Calculations on a single Al adatom on Cu(110) under 3% of biaxial compression with DFT (PBEsol) (remark: not checked against measurements; the adatom is metastable, as it's lower once it enters or rearranges the surface) yield an adatom migration barrier for hopping in the most favorable direction of 0.150 eV, a hopping barrier in the direction with the second-lowest diffusion barrier of 1.241 eV and an activation energy for adatom exchange with a surface atom of 0.150 eV. Calculations on an individual Si atom on the (100) surface of Mo with DFT (PBEsol) (remark: the same calculation in r2SCAN+rVV10 missed its lab check on barriers) yield an adatom migration barrier for hopping in the most favorable direction of 1.568 eV, a hopping barrier in the direction with the second-lowest diffusion barrier of 2.098 eV and an activation energy for adatom exchange with a surface atom of 1.895 eV.